First-principles data

AgAsO3(110) surface [C2/m], 4.1 Å thick layer; LDA; ionization energy 6.55 eV
Ga4SiO8(001) surface [C2/m], 15.1 Å thick layer; TM; ionization energy 6.65 eV